Q: What does PBEsol on HSE06 geometries give for the F_O-F_O complex in ferroelectric orthorhombic hafnia (charge +1, spin 1/2, on the O site with 3 Hf at a mean 2.10 Å and the O site with 3 Hf at a mean 2.10 Å, about C1 symmetry, nucleus: Hf with 7 O at 2.07 to 2.25 Å, 3.18 Å from the atom with the most spin) (remark: hardly checked against measurements for such a metal; this charge is never the stable one; the electron may be partly the host's own; the orbital term is left out, and may be large; the isotropic part lacks core polarization)?
A: The isotropic hyperfine coupling constant of ¹⁷⁷Hf is -1.65 MHz and the ¹⁷⁷Hf anisotropic hyperfine parameter b (A∥ = a + 2b) is 8.03 MHz.